Simulation summary

Ru3CuAl2 [No. 164], (10-10) facet, 10.9 Å thick by BEEF-vdW (remark: doubtful: it includes the strain energy of another functional's geometry) -> surface energy γ 2.39 J/m2
Hf4GeC2P [No. 187], (11-20) facet, 6.6 Å thick by DFT-HSE06 (remark: doubtful: it includes the strain energy of another functional's geometry) -> surface energy γ 2.43 J/m2
Sc4PtNi2Au [No. 166], (10-10) facet, 5.3 Å thick by r2SCAN+rVV10 (remark: doubtful: it includes the strain energy of another functional's geometry) -> surface energy γ 1.66 J/m2
LaSc2Ga4 [Immm], (100) surface, 10.2 Å film by WC (remark: doubtful: it includes the strain energy of another functional's geometry) -> surface energy γ 1.44 J/m2
YPtGa4 [No. 63], (110) facet, 4.1 Å thick by DFT-PBEsol -> surface energy γ 1.23 J/m2
ordered PbS0.8Te0.2 [No. 71], (001) facet, 10.6 Å thick by r2SCAN+rVV10+SOC (remark: doubtful: it includes the strain energy of another functional's geometry) -> surface energy γ 0.58 J/m2
CaPdAgSi2 [No. 119], (100) facet, 4.2 Å thick by DFT-PBEsol -> surface energy γ 1.14 J/m2
CrRu3 [P-6m2], (11-20) surface, 8.0 Å film by SevenNet-l3i5 (machine-learned potential) -> surface energy γ 2.40 J/m2
Ba2MgF6 [No. 164], (10-10) facet, 5.0 Å thick by DFT-HSE06 -> surface energy γ 0.65 J/m2
Y5N [No. 166], (11-20) facet, 3.5 Å thick by WC -> surface energy γ 1.38 J/m2
TaNbCo [No. 69], (110) facet, 8.5 Å thick by DFT-PBEsol -> surface energy γ 2.97 J/m2
scheelite-type CaMoO4 [I41/a], (001) surface, 11.3 Å film by WC (remark: doubtful: it includes the strain energy of another functional's geometry) -> surface energy γ 0.45 J/m2
NbAu4 [No. 166], (10-11) facet, 10.0 Å thick by DFT-PBEsol -> surface energy γ 1.31 J/m2
cubic cesium potassium antimonide, (110) facet, 9.1 Å thick by LAK (remark: doubtful: it includes the strain energy of another functional's geometry) -> surface energy γ 0.32 J/m2
Pt3Ni [Pmmm], (110) surface, 8.8 Å film by r2SCAN+rVV10 (remark: doubtful: it includes the strain energy of another functional's geometry) -> surface energy γ 2.05 J/m2
CuAlGe [No. 216], (110) facet, 10.1 Å thick by DFT-HSE06 (remark: doubtful: it includes the strain energy of another functional's geometry) -> surface energy γ 1.01 J/m2